Calculations on Pt substituting for Mo (site 2 of 2) in MoN [P63/mmc] (1 in 16) with PET-OMat-S (machine-learned potential) (remark: doubtful) yield a substitution energy E_sub of 4.26 eV. With r²SCAN, we obtain for As substituting for In in AgInSe2 [R-3m] (1 in 7) a substitution energy E_sub of 1.33 eV. With PET-OMat-S (machine-learned potential), we obtain for gold at the tin position in Ta₃Sn [Pm-3n, #223] (1 in 8) a substitution energy E_sub of 0.32 eV. Calculations on lithium at the niobium position (7-fold site) in Nb₅Se₄ [I4/m, #87] (1 in 15) with GGA-PBEsol yield a substitution energy E_sub of -0.57 eV. Calculations on tin at the vanadium position in tricalcium divanadate (Ca₃V₂O₈) [C2/m, #12] (1 in 8) with r2SCAN+D3(BJ) yield a substitution energy E_sub of 7.12 eV. Calculations on tungsten at the tin position in 1T-stannic selenide (1 in 9) with rev-vdW-DF2 yield a substitution energy E_sub of 0.64 eV. Calculations on indium at the silicon position (next to 4 C) in Sn₂Si₃C₂Ge₃ [I-4m2, #119] (1 in 15) with r²SCAN yield a substitution energy E_sub of -1.22 eV. Calculations on magnesium at the indium position in Ni₃InSn₂ [P6/mmm, #191] (1 in 6) with MACE-MPA-0 (machine-learned potential) yield a substitution energy E_sub of -0.06 eV. With GGA-PBEsol, we obtain for selenium at the oxygen position in Ba₂MgB₂O₆ [R-3m, #166] (1 in 24) a substitution energy E_sub of 4.98 eV. With r²SCAN, we obtain for tantalum at the molybdenum position in β-zirconium(IV) molybdate (1 in 8) a substitution energy E_sub of -0.58 eV. Calculations on bismuth at the indium position in corundum-type diindium trisulfide (1 in 16) with r2SCAN+D3(BJ) yield a substitution energy E_sub of 1.20 eV. Calculations on Si substituting for Ga (site 2 of 3) in Ba2Au3Ga4Ge [C222] (1 in 12) with r²SCAN yield a substitution energy E_sub of 0.35 eV. With optPBE-vdW, we obtain for Ni substituting for Rh in IrRhZnAl [F-43m] (1 in 8) (remark: doubtful) a substitution energy E_sub of 0.49 eV. Calculations on tellurium at the phosphorus position in AgIn₃P₂Se₂ [P-4m2, #115] (1 in 8) with TM (remark: doubtful: it includes the strain energy of another functional's geometry) yield a substitution energy E_sub of 0.72 eV. With GGA-PBEsol, we obtain for lutetium at the yttrium position in Y₂Pt₉Sb [P4/mmm, #123] (1 in 4) a substitution energy E_sub of -0.21 eV. With r²SCAN, we obtain for lithium at the copper position in TiCu₃ [P6₃/mmc, #194] (1 in 18) a substitution energy E_sub of 0.37 eV.